Calculated properties

(110) GaRuMg surface (space group I4mm, No. 107), t_film = 13.5 Å by HSEsol+SOC => work function Φ 4.27 eV